Calculated properties

crystal, space group, case, functional, total magnetic moment change ΔM upon vacancy formation [Bohr magnetons]
CdBeS2, "Pna2_1, orthorhombic", neutral S vacancy (V_S), r²SCAN, 0.00
Cu9Ta16O48, Fmmm, neutral O vacancy, r²SCAN, -2
TiS3, "P2_1/m, monoclinic", neutral S vacancy (V_S), HSE06+D3, 0.00
geikielite (MgTiO3), R-3, neutral O vacancy, HSE, 0.00
PbGe3Se4, "Pm, monoclinic", neutral Ge vacancy (V_Ge), r2SCAN+rVV10, 0.00
BiAlO3, Pcca, neutral O vacancy, r²SCAN, 0.00
KLuW2O8, "C2/c, monoclinic", neutral O vacancy (V_O), r²SCAN, 0.00
ilmenite-type MgMnO3, -, neutral Mn vacancy (V_Mn), r2SCAN+U, -7